Simulation summary

## hydroxyl-terminated wurtzite ZnO(0001) with bridging OH at a surface density of 5.6 nm⁻², surface Zn atom (bonded to 4 O; 1.2 Å below the adsorbate-free surface's top heavy atom; one of 5 alike) beside reacted SiHMe3 (split into C3H9Si (on O) and H (on Zn)), θ = 0.92 nm⁻²
r²SCAN+rVV10 results
remark: the slab has an unscreened polarization field; other products may be lower
shortest bond length Zn-O: 1.97 Å
longest bond length Zn-O: 2.08 Å